Task: estimate the HSE06 on r2SCAN geometries result for an ordered substitutional alloy with B occupying 1/8 of the Si sites in elemental silicon in No. 227 (cell formula Si$_7$B, SG P$\bar{4}$3m, charge 0, tensile axis [111], other σ$_{ij}$ = 0) (remark: not checked against measurements; earlier instabilities weren't tested).
Answer: tensile σ$_{ideal}$ (estimated at r2SCAN ε$_{peak}$) 25.3 GPa